| compound | space group | case | theory | remark | substitution energy [eV] |
|---|---|---|---|---|---|
| InGa5PSb5 | P3m1 | Zn substituting for Ga (site 1 of 5), 1 in 20 | r2SCAN | doubtful | 0.31 |
| pyrochlore Gd₂O₇Ti₂ | - | P at the O position (PO) (next to 4 Gd), 1 in 28 | PBEsol | - | 9.39 |
| BPd₂ | Pnnm, no. 58 | Al at the B position (AlB), 1 in 8 | vdW-DF2 | doubtful: this method may have relaxed the cell to another structure than the given one | -0.74 |
| delta-Sb₂Te | - | As at the Sb position (AsSb) (site 1 of 3), 1 in 24 | r2SCAN+D3(BJ) | - | 0.12 |
| Cu₂MgSSe₃Si | Cm, no. 8 | Te at the S position (TeS), 1 in 4 | LAK | doubtful: it includes the strain energy of another functional's geometry | 1.41 |
| GaN | - | Be at the Ga position (BeGa), 1 in 18 | r2SCAN | - | 1.21 |
| Mg₂N₄SiSn | I4̄, no. 82 | Sb at the Si position (SbSi), under -1.5% of biaxial strain in the (001) plane, 1 in 4 | vdW-DF3-opt1 | - | 5.47 |
| AgNi₂Ti₂ | P4/mbm, no. 127 | Ta at the Ti position (TaTi), 1 in 12 | PET-OMAD-S (machine-learned potential) | - | 0.57 |